We ran r2SCAN-D4/SMD//B3LYP-D4 with no outer waters and a literature proton hydration energy on the aqueous deprotonation reaction [Pt(C5H7O2)(H2O)2]⁺ → [Pt(C5H7O2)(OH)(H2O)] + H⁺ (ligand, in any protonation state: acetylacetonate) (remark: the same calculation in ωB97M-V/SMD missed its lab check; the method's mean absolute error on like measurements is 4.0 log units; a structure keeps a stray imaginary mode) and found that its pK_a at 25 °C is 3.2.

When an O atom (bonded to 2 In and 2 Zn; 2.78 Å from the defect) at an O vacancy with one H 3.3 Å away (charge -1; as H on metal; the missing O was bonded to 3 In and 1 Zn; the metals nearest to the vacant site are In at 1.8 Å, In at 1.9 Å, In at 2.0 Å, In at 3.4 Å and In at 3.5 Å) in non-crystalline In-Zn oxide of metal composition In:Zn = 2:1 is calculated with LAK on r2SCAN geometries (remark: such values missed their lab check; a learned potential made the glass; metals trap two of the electrons, and in HSE06 such forms are almost never as stable as charge +1), the ¹⁷O QCC (C_Q) is -2.18 MHz.

When an O atom (bonded to 1 In and 2 Zn; 3.95 Å from the defect) at an O vacancy holding two H (charge 0; as one H on metal and a hydroxyl; the missing O was bonded to 2 In and 1 Ga; nearest metals Ga at 1.9 Å, In at 2.3 Å, In at 2.5 Å, Zn at 3.2 Å and Zn at 3.8 Å) in amorphous In-Ga-Zn oxide (In:Ga:Zn = 5:1:6) is calculated with r²SCAN (remark: such values missed their lab check; a learned potential made the glass; it may ionize in a larger cell; the sign means little, as η is near 1), the ¹⁷O QCC (C_Q) is -3.91 MHz and the quadrupolar asymmetry is 0.92.

We ran HSE06 (partly with r2SCAN force constants) + T-matrix and Boltzmann transport on the point defect As_O in wurtzite BeO (space group #186) (charge state q = 0, spin S = 1/2, defect density 1×10²⁰ cm⁻³) (remark: the same calculation in r2SCAN missed its lab check; leaves out scattering by the defect's spin or reorientation; from a small supercell, whose images affect the defect strongly) and found that its mean phonon scattering rate at 3 THz due solely to defect-induced IFC changes is 3.5 ns⁻¹, its mean phonon scattering rate at 4 THz due solely to defect-induced IFC changes is 14 ns⁻¹, its mean phonon scattering rate at 6 THz due solely to defect-induced IFC changes is 120 ns⁻¹, its mean phonon scattering rate at 8 THz due solely to defect-induced IFC changes is 200 ns⁻¹, its mean phonon scattering rate at 12 THz due solely to defect-induced IFC changes is 150 ns⁻¹ and its mean phonon scattering rate at 16 THz due solely to defect-induced IFC changes is 150 ns⁻¹.

We ran r²SCAN on Sn at the (11-23)[1-100] symmetric tilt grain boundary in hcp Ru (substituting on the most open Ru site, one solute atom per 0.83 nm²) (remark: this method missed its lab check) and found that its E_seg relative to a substitutional site in bulk Ru (negative if bound) is -1.34 eV.

We ran r2SCAN+rVV10 on a Pca2_1 HfO2 (101) slab in vacuum (8 cation layers) (spontaneous polarization along c, positive termination takes up 1 NH2⁻ and negative termination 1 H⁺, both per 36 Å²) (remark: not checked against measurements; the bare film is only metastable) and found that its NH3 adsorption energy per pair of charges placed on the faces, relative to the clean slab (negative if exothermic) is -3.030 eV.

When Ir on Si's site in alpha-quartz SiO2 (space group P3221) (charge -2, spin 1/2, about C1 symmetry, nucleus: O with 2 Si at 1.59 to 1.64 Å, 4.35 Å from the atom with the most spin) is calculated with HSE06, the principal component of A(¹⁷O) with the smallest absolute value is -1.73 MHz, the principal component of A(¹⁷O) with the second-largest magnitude is -1.89 MHz, the ¹⁷O principal hyperfine coupling constant (largest in magnitude) is -3.20 MHz and the core-polarisation term of the isotropic ¹⁷O HFCC is 0.22 MHz.

When the point defect Se_O in β-Ga2O3 (space group #12) (charge +3, spin 1/2, on the O site with 3 Ga at a mean 1.91 Å, about C1 symmetry, nucleus: Ga with 5 O at 1.88 to 2.02 Å and 1 Se at 2.89 Å, 2.89 Å from the atom with the most spin) is calculated with DD-PBE0 on HSE06 geometries (remark: this charge is never the stable one; the isotropic part lacks core polarization), the isotropic hf interaction constant a of ⁶⁹Ga is -17.5 MHz and the anisotropic part (A∥ − a_iso)/2 of the ⁶⁹Ga hyperfine interaction is 1.14 MHz.